* monoclinic ZrIrNi2Si4 [Pm]: PET-OMat-S (machine-learned potential) elastic Debye temperature 387.3 K
* orthorhombic MgSn5O6 [Pmm2], nanosheet, 1 layer: PBEsol+D3 (remark: doubtful) electron affinity 2.56 eV
* hexagonal CrSe(11-20) surface [P63/mmc], 5.5 Å film: PBEsol (remark: not the ground state) mean distance to the nearest neighbour 2.478 Å, distance between the film's outermost nuclei 3.758 Å, shortest distance between two atoms 2.456 Å
* cubic NaAg2 [Fd-3m], neutral nitrogen interstitial defect, 24-atom cell, Na-rich: LAK (remark: doubtful: it includes the strain energy of another functional's geometry) defect formation energy 2.89 eV